harmonic transition-state theory on optB88-vdW//rev-vdW-DF2 gives the surface dissociation step AlH(CH3)Cl* + * → Al(CH3)Cl* + H* on Al/Sc-terminated Al3Sc(111) (remark: the same calculation in rev-vdW-DF2 missed its lab check on barriers) a log10 k_f(200 °C) in s⁻¹ of 12.8, a log10 k_f(300 °C) in s⁻¹ of 12.8, a log10 k_f(400 °C) in s⁻¹ of 12.8, a log10 of the reverse rate constant in s⁻¹ at 300 °C, per site at unit coverages of 9.3 and a log10 of the reactive sticking probability at 300 °C of 0.0.

harmonic transition-state theory on r²SCAN+rVV10//rev-vdW-DF2 gives splitting of CH2CHC(O)CHCCHC* into co-products CH2CHCO* and CHCCHC* on the (111) face of rhodium (remark: the same calculation in rev-vdW-DF2 missed its lab check on barriers; the slab's lower magnetic state isn't used) a log10 k_f(200 °C) in s⁻¹ of 1.7, a log10 k_f(300 °C) in s⁻¹ of 3.8, a log10 k_f(400 °C) in s⁻¹ of 5.2 and a log10 of the reverse rate constant in s⁻¹ at 300 °C, per site at unit coverages of 4.6.